Calculated properties

| Crystal | Symmetry | System | Functional | Remark | Result |
|---|---|---|---|---|---|
| amorphous InGaZnO4 (cooled at 270 K/ps) | - | O vacancy (charge +1; the missing O was bonded to 2 In, 1 Ga and 1 Zn; nearest metals In at 1.9 Å, Zn at 2.3 Å, In at 2.8 Å, Ga at 3.3 Å and Ga at 3.4 Å) | LAK on r2SCAN geometries | not checked against measurements; a learned potential made the glass; it may ionize in a larger cell; this form is never the stable one in HSE06 | In, Ga and H hyperfine-induced ESR width (SD of the full spectrum about its centre) 475.5 mT; standard deviation σ of the entire In, Ga and H hyperfine pattern in ESR after removing the nucleus with the largest contribution 21.4 mT; normalized participation ratio of the spin density (~170-atom cell) 0.036 |
| NiF<sub>2</sub> (110) surface | - | reaction Ni(acac)2* → Ni vacancy + Ni(acac)2(g) at a top Ni atom (originally bonded to 5 F), surface unit cell of 1.20 nm² | rev-vdW-DF2//r2SCAN+rVV10 | not checked against measurements; another spin state is close in energy; crowded by its periodic images | etch product desorption energy 2.29 eV |
| the 180° domain wall on (11-20) in wurtzite ZnO | - | the armchair inversion boundary, at +5% biaxial strain across the polar axis | r²SCAN | not checked against measurements | wall energy 124.3 mJ/m²; activation energy per unit area for moving the entire domain wall one step 52.7 mJ/m²; ΔP between the adjacent domains 125.0 μC cm⁻² |
| Td-NbIrTe4 | Pmn21 | r2SCAN structure, axes a < b < c | HSE06 | without dispersion, so weakly bound layers or chains may lie too far apart; its Fermi surface is small, so slight doping could change this greatly; this method found a gap on its coarse mesh, which may be false | a-axis ρ₀λ figure of merit in the constant-mean-free-path approximation 144 ×10⁻¹⁶ Ω m²; resistivity–mean free path product for transport along b, constant-λ approximation 2630 ×10⁻¹⁶ Ω m²; product of bulk resistivity and electron mean free path for current along c, with constant mean free path 1350 ×10⁻¹⁶ Ω m²; resistivity times electron mean free path (same λ for all states, from the directional mean of the conductivity) 371 ×10⁻¹⁶ Ω m² |
| Sb-doped layered hexagonal GaN (4.17% of cation sites, layers held flat) | - | zero pressure, one Ga<sub>46</sub>Sb<sub>2</sub>N<sub>48</sub> SQS | r2SCAN+rVV10 | not checked against measurements | a-axis length 3.301 angstrom; unit-cell dimension along the c axis 4.891 angstrom |
| an As dangling bond (backed by one Al, one Ga and one In) with added F near the interface of Al2O3 on As-terminated In0.5Ga0.5As(001) | - | 0.8 Å into the In0.5Ga0.5As from interface 2, the lower As-terminated (001) face of In0.5Ga0.5As against Al2O3 | HISS | one site in one model; shallow levels aren't counted; a lower structure may be missing; the passivant doesn't stay bonded at the defect; the defect moves or rebonds away from this site | stable charge state q at E<sub>F</sub> = E<sub>V</sub> (In<sub>0.5</sub>Ga<sub>0.5</sub>As) -1 e; stable charge state at the CBM of In<sub>0.5</sub>Ga<sub>0.5</sub>As -2 e |
| gaseous Si(NCO)2 | - | name: bis(isocyanato)silicon | binary-encounter-Bethe (BEB) theory on Hartree-Fock orbitals with an ωB97M-V threshold | not checked against measurements | Maxwellian-averaged ionization rate coefficient at an electron temperature of 2 eV 2.1e-16 m³/s; Maxwellian-averaged ionization rate coefficient at an electron temperature of 3 eV 1.7e-15 m³/s; Maxwellian-averaged ionization rate coefficient at an electron temperature of 5 eV 1.1e-14 m³/s; Maxwellian-averaged ionization rate coefficient at an electron temperature of 10 eV 6.3e-14 m³/s |
| the gas-phase protolysis Ir(MeCp)(chd) + HCl → Ir(chd)Cl + MeCpH | - | MeCpH: 1-methylcyclopentadiene, chd: 1,3-cyclohexadiene | transition-state theory with Eckart tunneling on ωB97M-V//ωB97X-D3(BJ) | this method missed its lab check on rates | log10(k<sub>∞</sub>/cm³ molecule⁻¹ s⁻¹) at 100 °C -30.6; log10(k<sub>∞</sub>/cm³ molecule⁻¹ s⁻¹) at 200 °C -27.0; log10(k<sub>∞</sub>/cm³ molecule⁻¹ s⁻¹) at 300 °C -24.6; log10(k<sub>∞</sub>/cm³ molecule⁻¹ s⁻¹) at 400 °C -22.9 |